Computed values

* antifluorite potassium telluride: r²SCAN (remark: doubtful) hole effective mass m_h* harmonically averaged over directions 2.662 m_0
* YSc2InN4 (space group R3m): GGA-PBE hole effective mass m_h* harmonically averaged over directions 0.422 m_0, G_Hill 107.7 GPa, polycrystalline Young's modulus (Hill) 268.6 GPa, elastic tensor component C11 346.2 GPa, elastic tensor component C12 102.4 GPa
* In2GaAl2Sb5 (space group Cm), -4.5% biaxial strain in the (001) plane, other dimensions held: rSCAN hole effective mass m_h* harmonically averaged over directions 0.154 m_0, E(ε) − E(0) 52.32 meV atom⁻¹, average in-plane stress (tensile positive) -6.469 GPa
* monoclinic GaInN2 (space group #8), +1.6% uniaxial strain along [100], other dimensions held: GLLB-SC hole effective mass m_h* harmonically averaged over directions 0.230 m_0
* InAlP2 (space group R3m), -1.2% uniaxial strain along [11-20]: LDA hole effective mass m_h* harmonically averaged over directions 0.256 m_0, E(ε) − E(0) 1.088 meV atom⁻¹, uniaxial normal stress (compression negative) -1.304 GPa
* CaBrCl (space group P2/m), -1.2% biaxial strain in the (001) plane: PBE+D3(BJ) (remark: doubtful) hole effective mass m_h* harmonically averaged over directions 1.394 m_0
* K3TaNb2O9 (space group Cm), +2% biaxial strain in the (100) plane, other dimensions held: GGA-PBEsol (remark: doubtful) hole effective mass m_h* harmonically averaged over directions 1.811 m_0
* cubic HfO6Pb2Ti (space group #225), -2.4% uniaxial strain along [110]: GGA-PBEsol hole effective mass m_h* harmonically averaged over directions 0.433 m_0, E(ε) − E(0) 4.094 meV atom⁻¹, uniaxial normal stress (compression negative) -4.623 GPa
* CdZnGeO4 (space group Imma): WC (remark: doubtful) hole effective mass m_h* harmonically averaged over directions 3.073 m_0
* corundum-type gallium oxide, -1.5% biaxial strain in the (0001) plane: GGA-PBEsol hole effective mass m_h* harmonically averaged over directions 1.268 m_0, E(ε) − E(0) 7.149 meV atom⁻¹, average in-plane stress (tensile positive) -7.228 GPa
* TlPbI2Br (space group P4/mmm): LDA hole effective mass m_h* harmonically averaged over directions 0.079 m_0
* tetragonal AlBiO3 (space group #140), on the lattice of InAlO3: GGA-PBEsol hole effective mass m_h* harmonically averaged over directions 1.114 m_0